DFT results

[HSE06] HfZrO4 (Pc), C on O's site next to La on Zr's site, polar orthorhombic phase, Hf and Zr in alternate (001) planes, charge 0, spin 1/2, on the O site with 1 Hf and 2 Zr at a mean 2.11 Å, about C1 symmetry, nucleus: La with 7 O at 2.33 to 2.97 Å and 1 C at 2.53 Å, part of the defect, 2.53 Å from the atom with the most spin (remark: the isotropic part lacks core polarization): eigenvalue of the ¹³⁹La hyperfine interaction tensor with the smallest absolute value = -21.4 MHz, intermediate-magnitude principal value of the HFC tensor A(¹³⁹La) = -40.6 MHz, eigenvalue of the ¹³⁹La hyperfine interaction tensor with the largest absolute value = -45.9 MHz